r2SCAN+rVV10 run on H-terminated Si(110) (apart from the reaction site), band of the Si-H stretch of SiH2 bonded to Ge and Si (2 modes per cell) at the reacting site after the step Si2H6(g) → Si2H5* + H* (at two bonded surface atoms (bare Ge and bare Ge)), simulation cell of 1.3 nm² (remark: not checked against measurements; this method's intensities are noisy on Si and Ge, and weak ones by twofold or more; the product may have lower forms) finished: infrared intensity (per cell, field normal to the surface) = 9.9 km/mol